DFT results

Q: What does DFT-HSE06 give for monoclinic IrO₄Sr (001) (C2/c, no. 15) (O-terminated, with O and SrIr beneath, from the bulk band edges)?
A: The ionization potential (IP) is 7.4 eV.

Task: estimate the r2SCAN+rVV10 with HSE06 band edges result for tetragonal Ba₄Sb₄Ti (P4₂/nmc, no. 137).
Answer: depth of the n-type pinning level below EC -0.04 eV

Q: What does r2SCAN with HSE06 band edges give for the Mgᵢ defect in cubic Mg₆O₈Ti (Fm3̄m, no. 225) (in the growth that favours it most) (remark: further charges may be stable)?
A: The charge-state +2 formation energy (EF at the VB maximum) is -8.52 eV and the charge-state +1 formation energy (EF at the VB maximum) is -4.74 eV.

Q: What does r2SCAN+U give for orthorhombic MoNbO₄ (111) (Cmmm, no. 65) (terminated by 2 O, with NbMo beneath, from the bulk band edges)?
A: The electron affinity χ is 4.4 eV.

Task: estimate the DFT-r2SCAN result for alpha-AsMn (101̄0) (As-terminated, with 2 Mn beneath).
Answer: E_surf 0.9 J m⁻²

Q: What does DFT-r2SCAN give for the (001) surface of Hg2Cd (I4/mmm) (ending in Hg over Cd)?
A: The outward displacement of the outermost Hg atoms relative to the slab centre is 0.30 angstrom.

Q: What does DFT-r2SCAN give for NaCl-type PY (111) (terminated by half a plane of Y, with P beneath)?
A: The E_surf is 2.0 J m⁻².

Q: What does DFT-r2SCAN give for tetragonal CaGeNi (100) (P4/nmm, no. 129) (CaGeNi-terminated, with CaGeNi beneath)?
A: The mean of the two principal surface stresses (tension positive) is 1.3 N/m.

Q: What does r2SCAN+rVV10 give for the (10-11) surface of Cs3In2Br9 (P63/mmc) (ending in Br (out of CsBr) over Cs (out of CsBr) and Cs2Br6)?
A: The energy of occupied surface states above the valence band maximum is 0.22 eV and the mean of the two principal surface stresses (tension positive) is 0.0 N/m.

Task: estimate the DFT-HSE06 result for trigonal BiHfO₆Sb (0001) (P3̄1c, no. 163) (terminated by half a plane of Bi, with 3 O beneath, from the bulk band edges).
Answer: ionization potential (IP) 5.9 eV

Q: What does DFT-r2SCAN give for cubic AlCr₄Se₈ (100) (F4̄3m, no. 216) (terminated by 2 Se, with Cr₂Se₂ beneath)?
A: The outward displacement of the outermost Se atoms relative to the slab centre is 0.07 angstrom.

Task: estimate the DFT-HSE06 result for vacancy-mediated fluorine diffusion on the oxygen sublattice in O₃Y₂ (bixbyite, +3 charge state) (remark: The guest and the vacancy have formal charges of one sign, so they may repel, and be kept together only by the definition; this method missed its lab check).
Answer: Em (3D) 1.08 eV